Calculated properties

* reaction cyclo[C(CC)CCCHCHCH]* → cyclo[C(C)CCCHCHCH]* + C* on Ru(10-15): rev-vdW-DF2 (remark: not checked against measurements) reaction energy (each species adsorbed separately) -0.10 eV